formula & case & method & remark & result \\
\hline
bare GaN(10-10) & etch step *GaCl + HCl(g) → *GaCl-Cl + H (on 1 N) (HCl splitting its H-Cl bond; once the site has reacted with 1 HCl), 0.99 nm² cell & r2SCAN+rVV10 & - & E$_{HOMO}$ − E$_{vac}$ of the slab before reaction -6.34 eV; E$_{LUMO}$ (slab, before reaction, vs. vacuum) -4.35 eV \\
SiO$_2$(101) surface in the α-cristobalite phase with a silanol number of 4.9 OH/nm² (single silanols) & etch step (*O)3SnF + H2O(g) → (*O)2SnF(OH)···*OH (H2O adding across the Sn-O back bond; Sn in place of the reacting Si atom), computational cell spanning 1.63 nm² in the surface plane & r2SCAN+rVV10 & - & E$_{HOMO}$ − E$_{vac}$ of the slab before reaction -8.28 eV; E$_{LUMO}$ (slab, before reaction, vs. vacuum) -3.32 eV; change Δp in the outward component of the cell's electric dipole moment from the starting surface to the activated complex -0.01 e Å \\
(0001) face of beta-Si$_3$N$_4$ carrying 6.0 NH$_2$ and 6.0 NH groups per square nanometer & etch step (*N)HfF3 + HF(g) → *NH + HfF4(g) (HF breaking the last Hf-N back bond; once the site has reacted with 2 HF; Hf in place of the reacting Si atom; the site also has a dative bond to *NH2), computational cell spanning 1.50 nm² in the surface plane & r2SCAN+rVV10 & - & E$_{HOMO}$ − E$_{vac}$ of the slab before reaction -5.11 eV; E$_{LUMO}$ (slab, before reaction, vs. vacuum) -0.99 eV; highest occupied eigenvalue of the reacted slab, referenced to the vacuum level, with no gas-phase products present -4.28 eV; lowest unoccupied eigenvalue of the reacted slab, referenced to the vacuum level, with no gas-phase products present -0.55 eV \\
bare (110) surface of GaAs & etch step HCl(g) → Cl (on 1 Ga) + H (on 1 As) (HCl splitting its H-Cl bond, starting over Ga and As), computational cell spanning 1.35 nm² in the surface plane & r2SCAN+rVV10 & its k-points omit Γ, so the gap may be too wide & E$_{HOMO}$ − E$_{vac}$ of the slab before reaction -5.55 eV; E$_{LUMO}$ (slab, before reaction, vs. vacuum) -3.87 eV \\